First-principles data

crystal; case; theory; remark; result
model 2 of the a-SiO2/a-InGaZnO4 interface with a nearby oxygen vacancy; 0.5 Å from interface 2 on the amorphous SiO2 side; HSE06; "one site in one model; a metastable level; includes a wider rearrangement of the stack; this method missed its lab check"; transition level above valence band of amorphous InGaZnO4 (+1/0) 2.09 eV
V_O with added S near the a-Al2O3/a-InGaZnO4 interface; 5.1 Å from interface 1 on the amorphous Al2O3 side; HISS; "one site in one model; the same calculation in HSE06 missed its lab check"; transition level above valence band of amorphous InGaZnO4 (+2/0) 2.51 eV